{"formula": "tetragonal TiCoAgAl", "sg": "I-4m2, tetragonal", "xc": "EAM (force field)", "remark": "doubtful: the cell is unstable against strain in DFT", "G_VRH [GPa]": 42.01, "Young's modulus (Voigt–Reuss–Hill average) [GPa]": 112.5, "c11 [GPa]": 153.3, "c12 [GPa]": 103.1, "c13 [GPa]": 100.8, "c33 [GPa]": 138.8}
{"formula": "orthorhombic Cl3F", "sg": "Cmc21, orthorhombic", "xc": "LDA", "remark": "doubtful: it includes the strain energy of another functional's geometry", "formation energy per atom [eV per atom]": -0.38}
{"formula": "triclinic magnesium pyroarsenate", "sg": "P-1, triclinic", "xc": "PBE0-1/3", "calculated energy band gap [eV]": 6.90}
{"formula": "tetragonal Fe6GaAl", "sg": "P4/mmm, tetragonal", "xc": "r2SCAN+SOC", "magnetic moment per atom [μB/atom]": 1.81}
{"formula": "monoclinic Rb2K2AuBr2Cl", "sg": "P2/m, monoclinic", "xc": "HSE06", "formation energy per atom [eV per atom]": -1.52}
{"formula": "CuAgHgSnTe4", "sg": "I-4", "xc": "BEEF-vdW", "formation energy per atom [eV per atom]": -0.13}
{"formula": "trigonal NbWCN", "sg": "P3m1, trigonal", "xc": "LAK", "near-Fermi-level density of states (DOS, window half-width ≈ 0.2 eV) [states/eV per atom]": 0.438}
{"formula": "rhombohedral magnesium germanium nitride", "sg": "R-3m, rhombohedral", "xc": "r2SCAN", "hole effective mass (harmonic mean over directions) [m_0]": 0.685, "G_VRH [GPa]": 162.4, "Young's modulus (Voigt–Reuss–Hill average) [GPa]": 386.9, "c11 [GPa]": 484.2, "c12 [GPa]": 119.4}
{"formula": "rhombohedral CuAsSeTe", "sg": "R-3m, rhombohedral", "xc": "mTASK", "calculated energy band gap [eV]": 0.51}
{"formula": "Ti2S3", "sg": "R-3", "xc": "HSE06", "calculated energy band gap [eV]": 0.00}
{"formula": "rhombohedral lead hafnate", "sg": "R3c, rhombohedral", "xc": "TASK", "optical absorption threshold at 10 per micron [eV]": 5.011, "R(589 nm) [%]": 13.91, "index of refraction n for 589 nm light": 2.190, "extinction coefficient at 589 nm": 0.000, "index of refraction n for 193 nm light": 3.229, "extinction coefficient at 193 nm": 0.831}
{"formula": "triclinic Sc2HfZr2Co2", "sg": "P1, triclinic", "case": "-2% [100] uniaxial strain", "xc": "PET-OMat-S (machine-learned potential)", "volume [Å^3/atom]": 19.4}
{"formula": "CsAuBr2", "sg": "P4/nmm", "xc": "WC", "electron effective mass m* [m_0]": 0.19}
{"formula": "cubic AlNb2Mo", "sg": "Fm-3m, cubic", "xc": "RPA@r2SCAN", "formation energy per atom [eV per atom]": -0.10}
{"formula": "orthorhombic MgGeSe3", "sg": "Pnma, orthorhombic", "xc": "r2SCAN", "density [g/cm^3]": 5.074, "average distance from each atom to its closest neighbor [Å]": 2.584, "unit cell dimension a [Å]": 6.814, "b-axis length [Å]": 9.872, "unit-cell parameter c [Å]": 6.496, "average distance from the Se site to its first coordination shell [Å]": 2.644}
{"formula": "B2 CoFe", "sg": "Pm-3m", "case": "+0.8% uniaxial strain along [001]", "xc": "EAM (force field)", "E_strain [meV per atom]": 0.168, "σ (uniaxial, tension positive) [GPa]": 0.595}
{"formula": "zinc-blende cadmium selenide", "case": "+0.8% (110) biaxial strain", "experimental value": "unstrained CdSe (P63mc): hole mass 0.6 m_e; unstrained CdSe (zincblende, F-43m): band gap 1.7 eV (300 K)", "xc": "HSE06", "calculated minimum direct band gap [eV]": 1.426, "hole effective mass (harmonic mean over directions) [m_0]": 0.283, "E_strain [meV per atom]": 0.812, "mean in-plane stress σ_∥ (positive = tensile) [GPa]": 0.637}
{"formula": "tetragonal Fe6GaMg", "sg": "P4/mmm, tetragonal", "xc": "HSE06", "remark": "doubtful: it relaxed to a cell whose proportions differ from the given one's by over 8%", "calculated energy band gap [eV]": 0.00}
{"formula": "Mg2ScPd3", "sg": "P4/mmm", "xc": "vdW-DF-C09", "near-Fermi-level density of states (DOS, window half-width ≈ 0.2 eV) [states/eV per atom]": 0.446}
{"formula": "tetragonal LaMnNP", "sg": "P4/nmm, tetragonal", "case": "+3% (001) biaxial strain", "xc": "PBEsol", "magnetic moment per atom [μB/atom]": 0.11}
{"formula": "tetragonal tantalum phosphide", "sg": "I41md, tetragonal", "xc": "LDA", "c44 [GPa]": 121.2, "ν (Hill average)": 0.267, "aggregate compressional wave velocity V_P [km s⁻¹]": 5.841, "polycrystalline shear wave velocity [km s⁻¹]": 3.292, "θ_D from elastic constants [K]": 440.4}
{"formula": "rhombohedral Rb3K2LiP2", "sg": "R-3m, rhombohedral", "xc": "r2SCAN", "G_VRH [GPa]": 8.09, "Young's modulus (Voigt–Reuss–Hill average) [GPa]": 20.89, "c11 [GPa]": 34.33, "c12 [GPa]": 12.84, "c13 [GPa]": 3.85}
{"formula": "tetragonal Ba2CuH6", "sg": "I4/mmm, tetragonal", "xc": "PBEsol", "calculated energy band gap [eV]": 0.00}
{"formula": "hexagonal SrIr3Al2", "sg": "P6/mmm, hexagonal", "xc": "SCAN+rVV10", "remark": "doubtful: it includes the strain energy of another functional's geometry", "formation energy per atom [eV per atom]": -0.75}